Simulation summary

Q: What does r2SCAN give for Ca2Ni3Ga9 (space group C2/c)?
A: The states at the Fermi level per eV per atom of its element (Ca 3d) is 0.22, the states at the Fermi level per eV per atom of its element (Ni 3d) is 0.18, the states at the Fermi level per eV per atom of its element (Ga 4s) is 0.028 and the states at the Fermi level per eV per atom of its element (Ga 4p) is 0.12.

Q: What does r2SCAN give for V2CrGe6 (space group C222)?
A: The states at the Fermi level per eV per atom of its element (V 3d) is 0.61, the states at the Fermi level per eV per atom of its element (Cr 3d) is 0.40, the states at the Fermi level per eV per atom of its element (Ge 4s) is 0.012 and the states at the Fermi level per eV per atom of its element (Ge 4p) is 0.057.